Relaxed structures from a DFT study of RuCp2 adsorbed on GaN(0001), with OH on three in four of the top Ga atoms and H2O on the rest

They can include metastable forms and reference structures, such as a clean host or a free molecule. Learned potentials proposed many of the starting structures, and made any amorphous part.

A slab (C10Ga48H34N48O12Ru), relaxed in r2SCAN+rVV10 with the first 57 atoms held:
153
Lattice="11.0056 0 0 -5.5028 9.5311 0 0 0 33" pbc="T T F"
H 1.828 0.011 5
H -0.904 1.588 5.001
H 1.827 3.166 5.001
H 7.331 3.188 5
H 4.599 4.765 5.001
H 7.33 6.343 5
H 1.828 6.365 5.001
H -0.904 7.942 5.001
H 1.827 9.52 5.001
N 7.339 0.003 6.021
N 4.586 1.588 5.954
N 10.085 1.588 6.021
N 1.836 3.18 6.021
N 7.339 3.174 6.02
N -0.917 4.766 5.954
N 4.582 4.765 6.021
N -3.667 6.357 6.02
N 1.836 6.351 6.021
N -0.921 7.942 6.021
N 4.586 7.942 5.954
N -3.667 9.528 6.02
Ga 3.708 0.068 6.604
Ga 0.917 1.588 6.64
Ga 6.341 1.589 6.604
Ga 3.708 3.109 6.604
Ga -1.795 3.245 6.604
Ga 0.839 4.766 6.604
Ga 6.42 4.765 6.64
Ga -1.795 6.286 6.604
Ga 3.708 6.422 6.604
Ga 0.917 7.942 6.64
Ga 6.342 7.943 6.604
Ga 3.708 9.463 6.603
N 3.668 0 8.56
N 9.171 0 8.56
N 0.917 1.589 8.56
N 6.42 1.589 8.56
N -1.834 3.177 8.56
N 3.668 3.177 8.56
N 0.917 4.766 8.56
N 6.42 4.766 8.56
N -1.834 6.354 8.56
N 3.668 6.354 8.56
N -4.586 7.943 8.56
N 0.917 7.943 8.56
Ga 1.834 0 9.198
Ga 7.337 0 9.198
Ga -0.917 1.589 9.198
Ga 4.586 1.589 9.198
Ga 1.834 3.177 9.198
Ga 7.337 3.177 9.198
Ga -0.917 4.766 9.198
Ga 4.586 4.766 9.198
Ga -3.668 6.354 9.198
Ga 1.834 6.354 9.198
Ga -0.917 7.943 9.198
Ga 4.586 7.943 9.198
N -0.912 1.601 11.132
N 1.837 3.174 11.142
N 7.337 3.163 11.145
N -0.917 4.775 11.141
N 4.586 4.77 11.143
N 7.338 6.34 11.133
N 1.828 6.356 11.141
N -0.913 7.942 11.144
N 4.585 7.956 11.135
N -3.664 9.524 11.129
N 4.592 1.592 11.155
N 1.824 9.53 11.152
Ga 9.168 0.021 11.773
Ga 0.921 1.575 11.775
Ga 6.42 1.586 11.831
Ga -1.831 3.19 11.792
Ga 3.671 3.178 11.786
Ga 0.913 4.764 11.787
Ga 6.428 4.752 11.784
Ga -1.838 6.358 11.802
Ga 3.664 6.37 11.763
Ga -4.579 7.932 11.766
Ga 0.914 7.938 11.815
Ga -1.833 9.528 11.791
N 9.18 0.041 13.709
N 0.936 1.565 13.704
N -1.828 3.201 13.725
N 6.42 4.733 13.718
N 0.921 4.754 13.734
N -1.854 6.36 13.743
N 3.674 6.391 13.708
N 6.424 7.921 13.697
N -1.839 9.53 13.725
N 6.416 1.576 13.812
N 3.67 3.198 13.753
N 0.916 7.921 13.765
Ga 1.824 3.162 14.305
Ga 4.596 4.794 14.278
Ga 4.599 7.983 14.267
Ga -0.895 1.625 14.357
Ga 4.559 1.58 14.402
Ga 7.36 3.169 14.415
Ga -0.915 4.782 14.4
Ga 1.847 6.337 14.388
Ga 7.318 6.341 14.38
Ga -0.935 7.944 14.399
Ga -3.666 9.508 14.369
Ga 1.857 9.504 14.402
O 4.21 1.661 16.213
O -0.592 1.79 16.162
O 1.851 2.869 16.223
O 7.715 3.401 16.212
O -0.697 5.051 16.202
O 4.564 5.078 16.19
O 2.177 6.095 16.189
O 6.985 6.213 16.198
O -1.002 8.171 16.218
O 4.693 8.225 16.189
O 2.228 9.347 16.199
O -3.949 9.354 16.191
H 2.662 2.303 16.422
H 0.998 2.381 16.439
H 3.675 5.527 16.405
H 5.359 5.654 16.405
H 3.881 8.741 16.449
H 5.56 8.731 16.384
H 7.362 5.356 16.47
H 4.3 0.777 16.601
H 9.66 2.226 16.583
H 1.442 5.627 16.611
H -0.939 7.304 16.644
H -3.294 8.746 16.565
H -1.418 4.628 16.685
H 1.541 8.852 16.663
H 7.139 2.987 16.87
H 5.064 3.172 17.932
H 8.274 1.167 17.96
H 6.488 5.41 18.55
H -1.328 3.416 18.588
C 8.459 1.561 18.949
C 5.341 3.512 18.92
C 6.081 4.692 19.246
C 9.194 2.743 19.281
Ru 7.148 2.946 20.021
C 4.975 2.873 20.144
C 8.028 0.959 20.171
H 4.405 1.962 20.235
H 7.455 0.049 20.259
C 9.215 2.869 20.703
C 6.17 4.78 20.669
C 5.485 3.656 21.224
H 6.663 5.562 21.225
C 8.495 1.765 21.253
H -1.308 3.655 21.262
H 8.333 1.574 22.303
H 5.371 3.439 22.275

A slab (C10Ga48H34N48O12Ru), relaxed in r2SCAN+rVV10 with the first 57 atoms held:
153
Lattice="11.0056 0 0 -5.5028 9.5311 0 0 0 33" pbc="T T F"
H 1.828 0.011 5
H -0.904 1.588 5.001
H 1.827 3.166 5.001
H 7.331 3.188 5
H 4.599 4.765 5.001
H 7.33 6.343 5
H 1.828 6.365 5.001
H -0.904 7.942 5.001
H 1.827 9.52 5.001
N 7.339 0.003 6.021
N 4.586 1.588 5.954
N 10.085 1.588 6.021
N 1.836 3.18 6.021
N 7.339 3.174 6.02
N -0.917 4.766 5.954
N 4.582 4.765 6.021
N -3.667 6.357 6.02
N 1.836 6.351 6.021
N -0.921 7.942 6.021
N 4.586 7.942 5.954
N -3.667 9.528 6.02
Ga 3.708 0.068 6.604
Ga 0.917 1.588 6.64
Ga 6.341 1.589 6.604
Ga 3.708 3.109 6.604
Ga -1.795 3.245 6.604
Ga 0.839 4.766 6.604
Ga 6.42 4.765 6.64
Ga -1.795 6.286 6.604
Ga 3.708 6.422 6.604
Ga 0.917 7.942 6.64
Ga 6.342 7.943 6.604
Ga 3.708 9.463 6.603
N 3.668 0 8.56
N 9.171 0 8.56
N 0.917 1.589 8.56
N 6.42 1.589 8.56
N -1.834 3.177 8.56
N 3.668 3.177 8.56
N 0.917 4.766 8.56
N 6.42 4.766 8.56
N -1.834 6.354 8.56
N 3.668 6.354 8.56
N -4.586 7.943 8.56
N 0.917 7.943 8.56
Ga 1.834 0 9.198
Ga 7.337 0 9.198
Ga -0.917 1.589 9.198
Ga 4.586 1.589 9.198
Ga 1.834 3.177 9.198
Ga 7.337 3.177 9.198
Ga -0.917 4.766 9.198
Ga 4.586 4.766 9.198
Ga -3.668 6.354 9.198
Ga 1.834 6.354 9.198
Ga -0.917 7.943 9.198
Ga 4.586 7.943 9.198
N -0.913 1.602 11.131
N 1.836 3.173 11.145
N 7.334 3.163 11.142
N -0.915 4.776 11.141
N 4.589 4.77 11.144
N 7.34 6.34 11.135
N 1.828 6.354 11.143
N -0.912 7.943 11.144
N 4.584 7.955 11.137
N -3.668 9.525 11.131
N 1.824 9.525 11.147
N 4.586 1.591 11.151
Ga 9.167 0.023 11.77
Ga 0.917 1.576 11.779
Ga 6.416 1.58 11.818
Ga -1.834 3.191 11.788
Ga 3.672 3.18 11.786
Ga 0.913 4.763 11.793
Ga 6.43 4.752 11.788
Ga -1.835 6.359 11.802
Ga 3.664 6.367 11.767
Ga -4.579 7.93 11.768
Ga 0.915 7.937 11.818
Ga -1.836 9.528 11.789
N 9.176 0.045 13.705
N 0.927 1.568 13.712
N -1.835 3.206 13.717
N 6.428 4.734 13.726
N 0.919 4.751 13.744
N -1.847 6.364 13.745
N 3.675 6.387 13.714
N 6.423 7.915 13.702
N -1.847 9.528 13.723
N 6.406 1.562 13.782
N 3.673 3.201 13.753
N 0.918 7.919 13.77
Ga 1.827 3.16 14.305
Ga 4.603 4.795 14.288
Ga 4.595 7.984 14.261
Ga -0.906 1.632 14.363
Ga 4.561 1.577 14.385
Ga 7.353 3.151 14.405
Ga -0.927 4.78 14.4
Ga 1.848 6.334 14.398
Ga 7.33 6.337 14.384
Ga -0.933 7.949 14.399
Ga -3.673 9.507 14.368
Ga 1.853 9.507 14.4
O 4.223 1.66 16.203
O -0.66 1.873 16.168
O 1.927 2.843 16.224
O 7.577 3.131 16.222
O -0.837 5.111 16.204
O 4.654 5.059 16.2
O 2.199 6.12 16.195
O 7.006 6.265 16.209
O -1.014 8.176 16.217
O 4.67 8.269 16.171
O -3.97 9.398 16.192
O 2.224 9.399 16.204
H 2.779 2.285 16.379
H 5.491 5.584 16.426
H 3.849 8.782 16.425
H 5.529 8.782 16.37
H 1.121 2.332 16.489
H 3.815 5.523 16.48
H 4.285 0.775 16.597
H 9.491 2.098 16.568
H 6.988 2.492 16.642
H 7.6 5.619 16.619
H 1.447 5.708 16.642
H -3.336 8.773 16.576
H -0.928 4.299 16.715
H -0.973 7.314 16.656
H 1.546 8.909 16.685
H 3.462 3.557 18.23
H 6.147 3.764 18.227
H 3.268 7.198 18.236
H 5.967 7.365 18.326
C 4.092 3.6 19.103
C 5.517 3.703 19.101
C 3.876 7.223 19.128
C 5.303 7.315 19.177
Ru 4.678 5.445 20.105
C 3.654 3.555 20.462
C 5.959 3.721 20.46
C 3.393 7.165 20.472
C 5.698 7.316 20.55
H 2.631 3.473 20.796
H 6.983 3.786 20.793
H 2.359 7.098 20.771
H 6.711 7.38 20.917
C 4.808 3.63 21.301
C 4.519 7.224 21.35
H 4.81 3.616 22.38
H 4.483 7.207 22.428
